[r²SCAN] La2Pt4Si3Sb (space group P-4m2) (remark: metallic, and in good metals electrons carry most of the heat): Pugh's ratio B/G = 3.25, v_l = 4.30 km s⁻¹, shear wave velocity = 2.01 km s⁻¹, mean sound speed = 2.26 km s⁻¹, θ_Debye = 250 K, minimum lattice contribution to the thermal conductivity = 0.64 W m-1 K-1
[r²SCAN] La2Mg4NiPt (space group Amm2): mean La Bader volume = 26.6 Å³, mean Mg Bader volume = 12.4 Å³, mean Ni Bader volume = 37.9 Å³, mean Pt Bader volume = 42.7 Å³
[r²SCAN] Ag8As (space group I4/mmm): worst-axis ρ_0λ = 17.1 ×10⁻¹⁶ Ω m²
[r²SCAN] TlSc2IO8 (space group Cmmm): occupation n_5p per I atom = 1.4, iodine 5p band centre (filled states only, valence band top at zero) = -6.47 eV, occupation n_2p per O atom = 5.0, oxygen 2p band centre (filled states only, valence band top at zero) = -2.41 eV
[r2SCAN+rVV10] Ba2SiS4 (space group Ama2): C44 = 16.3 GPa, C55 = 17.7 GPa, C66 = 18.4 GPa
[r2SCAN+rVV10] ZnGa2Te2S2 (space group P1): computed dE_g^dir/d ln V = -3.96 eV, bulk modulus B = 43.6 GPa
[r²SCAN] AgZn4Ga (space group C2/c): PDOS(E_F) of silver 4d orbitals per eV per atom of Ag = 0.046, PDOS(E_F) of zinc 3d orbitals per eV per atom of Zn = 0.006, PDOS(E_F) of gallium 4s orbitals per eV per atom of Ga = 0.079, PDOS(E_F) of gallium 4p orbitals per eV per atom of Ga = 0.34
[r²SCAN] Au3In2Sn (space group Immm): electronic density of states N(E_F) with SO coupling = 0.36 per eV per atom